Calculated properties

[PBEsol] bare α-quartz SiO2(0001), closed by siloxane bridges, band of the symmetric C-H stretch of CH3 bonded to Si (3 modes per cell) at the reacting site after the step SiMe3(NMe2) → SiMe3* + NMe2*, 1.4 nm² cell (remark: the product may have lower forms): mean length of the stretching bonds = 1.103 Å
[rev-vdW-DF2] clean rutile GeO₂ (110) surface, ordered monolayer of the thiol C6H6S (R-SH → RS* + H*, R = phenyl, H* on a surface anion), 2-molecule cell, 3.74 molecules/nm² (remark: this kind of calculation missed its lab check; sensitive to the slab's thickness; such changes were mostly too negative): change in work function on coating (the step in the vacuum level, with no band bending) = -1.90 eV
[PBEsol] Si₂N₂O (space group Cmc2₁, no. 36), diffusion of interstitial Pt, path: the lowest for long-range travel along one line, charge 0 (remark: a rival form or path lies close; not checked against measurements): lowest principal value of the saddle's elastic dipole less the ground state's orientation average (positive if it expands the crystal) = -0.9 eV, middle principal value of the saddle's elastic dipole less the ground state's orientation average (positive if it expands the crystal) = 1.2 eV, highest principal value of the saddle's elastic dipole less the ground state's orientation average (positive if it expands the crystal) = 3.3 eV
[r2SCAN+rVV10] Bi_n cluster (n = 5) adsorbed on a 1T-phase PtSe₂ monolayer, no chemical reaction with the support (remark: this method missed its lab check): energy of the heaped or upright form less the flat-lying form = -1.09 eV